Computed values

[r²SCAN] WC (P-6m2), WC-type structure, in tension along [0001], other stresses relaxed (remark: past the first instability in r2SCAN): true tensile stress (at 30% tensile strain) = 111.5 GPa, true tensile stress (at 32.5% tensile strain) = 109.9 GPa, true tensile stress (at 35% tensile strain) = 106.9 GPa
[PBEsol] bare monoclinic HfO2(-111), band of the Hf-Cl stretch of Cl bonded to Hf (one mode per cell) at the reacting site before the step HfCl3* → HfCl2* + Cl* (earlier: HfCl4 dissociates at its bond to Cl), 1.3 nm² cell (remark: such values missed their lab check in r2SCAN+rVV10): harmonic wavenumber = 393 cm-1